Computed values

amorphous InGaZnO4 quenched at 270 K/ps, O atom (bonded to 1 Ga and 3 Zn; 3.22 Å from the defect) at an O vacancy holding one H (charge -1; as H on metal; the missing O was bonded to 2 In and 1 Ga; nearest metals Zn at 1.5 Å, In at 1.9 Å, Zn at 2.1 Å, Zn at 2.6 Å and Ga at 3.0 Å) by DFT-r2SCAN (remark: such values missed their lab check; a learned potential made the glass; metals trap two of the electrons, and in HSE06 such forms are almost never as stable as charge +1; includes a lasting rearrangement of the glass) → ¹⁷O NMR quadrupolar coupling parameter C_Q -2.32 MHz, quadrupolar asymmetry parameter η_Q 0.31